compound & space group & theory & result \\
\hline
Mg$_6$Cu$_2$Al & Immm & r²SCAN & cell volume per atom 19.0 Å³ per atom \\
La$_3$Rh$_2$Pd$_2$Ge$_4$ & Immm & r²SCAN & real part of the dielectric constant at a wavelength of 633 nm 2.2; imaginary part of the relative permittivity at 633 nm 12 \\
Cs2CePu2Se6 & C2/m & HSE & calculated minimum direct band gap 1.27 eV \\
C26H32N8O6S2 & P-1 & r²SCAN+rVV10 shifted to the HSE06 gap & refractive index in the long-wavelength limit 1.71; high-frequency dielectric constant ε$_∞$ 2.92; refractive index at a wavelength of 589 nm 1.76; long-wavelength Δn 0.157; Δn(589 nm) 0.190; Abbe value 20 \\
NaOsOCl$_4$ & C2/m & r²SCAN+rVV10 shifted to the HSE06 gap & refractive index at 589 nm nearly normal to the bc plane 2.21; principal refractive index at 589 nm (axis inclined 3° to c) 2.70; refractive index n along [010] at λ = 589 nm 6.11 \\
BaAtCl & Pnma & r²SCAN+rVV10 & average partial charge on barium by Bader partitioning 1.54 e; average partial charge on astatine by Bader partitioning -0.71 e; average partial charge on chlorine by Bader partitioning -0.84 e \\
Pb5GeCl12 & C2/m & r²SCAN+rVV10 & 3p orbital population per Cl atom (occupied states) 5.4; occupied Cl 3p band centre relative to the VBM -2.27 eV \\
C11H22INO2 & P21 & r²SCAN+SOC & valence-band spin splitting 13 meV; valence-band spin-splitting strength α$_v$ 0.08 eV Å; CB spin splitting 0.00 meV \\
Ca$_2$CoRu$_3$Ge$_4$ & P-4m2 & r²SCAN & average partial charge on calcium by Bader partitioning 1.43 e; average partial charge on cobalt by Bader partitioning -0.17 e; average partial charge on ruthenium by Bader partitioning -0.56 e; average partial charge on germanium by Bader partitioning -0.25 e \\
Ti$_2$BiS & R-3m & r²SCAN & Ti–S nearest-neighbor distance 2.40 Å; Ti–Bi nearest-neighbor distance 2.97 Å \\
RbNaReBr6 & P-31c & r²SCAN+rVV10 shifted to the HSE06 gap & refractive index in the long-wavelength limit 1.85; high-frequency dielectric constant ε$_∞$ 3.42; refractive index at a wavelength of 589 nm 1.92; long-wavelength Δn 0.006; Δn(589 nm) 0.012; Abbe value 14 \\
Ga2UBr8 & C2/m & r²SCAN+rVV10 & m$_e$* at 16° from the ab-plane normal 4.8 m_0; electron effective mass along the b axis 14 m_0; effective electron mass at 16° to the a direction 29 m_0 \\